| crystal | symmetry | theory | remark | formation energy [eV per atom] |
|---|---|---|---|---|
| Ga2InSc3N6 | Cm, monoclinic | GGA-PBEsol | - | -1.02 |
| Hf2CO | R-3m, rhombohedral | GGA-PBE | - | -1.84 |
| VGeSi | Fdd2, orthorhombic | MACE-MPA-0 (machine-learned potential) | - | -0.30 |
| CoRu3 | Pmm2, orthorhombic | PET-OMat-S (machine-learned potential) | - | 0.09 |
| CsScMoWO8 | P3m1 | GGA-PBE | - | -2.51 |
| MoWS6 | P4mm, tetragonal | GGA-PBEsol | doubtful: it relaxed to a cell whose proportions differ from the given one's by over 8% | -0.06 |
| Sn2PbBaO6 | P4/mmm, tetragonal | GGA-PBE | - | -1.76 |
| AlGa2PAs2 | Cm, monoclinic | PET-OMat-S (machine-learned potential) | - | -0.41 |
| AlCoFe2 | P4/mmm, tetragonal | PET-OMat-S (machine-learned potential) | - | -0.21 |
| NbNF | Cmmm | PET-MAD-S 1.6 (machine-learned potential) | - | -1.68 |
| PbSi5C6 | P31m, trigonal | r²SCAN | - | -0.01 |
| AlScY2O6 | P-6m2, hexagonal | GGA-PBEsol | - | -3.50 |
| AgHV2O6 | R3 | PW91 | doubtful: it includes the strain energy of another functional's geometry | -1.62 |
| NbTaAgNaO6 | R3, rhombohedral | GGA-PBEsol | - | -2.31 |
| V2S2SeTe | P3m1, trigonal | GGA-PBE | doubtful: it includes the strain energy of another functional's geometry | -0.63 |
| Y2LuLaO6 | Pm, monoclinic | GGA-PBEsol | - | -3.58 |